Simulation summary

When TiZrPbSnO6 [Pmm2] is calculated with HSE (remark: doubtful: it includes the strain energy of another functional's geometry), the energy of mixing ΔE_mix (reference states: Pb2ZrTiO6 and Sn2ZrTiO6, both in space group P4mm) is -1.423 meV/atom.